First-principles data

With PBEsol, we obtain for Sn4SSe2Te (Pmmm) (remark: without LO-TO splitting) a highest Γ-point phonon frequency of 166 1/cm.